Calculated properties

| crystal | method | remark | reaction energy with each species adsorbed separately [eV] |
|---|---|---|---|
| CH3CC* → CH2CC* + H* on Al/Cu-terminated η2-CuAl(001) (axes b < c < a) | RPBE//rev-vdW-DF2 | not checked against measurements | 0.42 |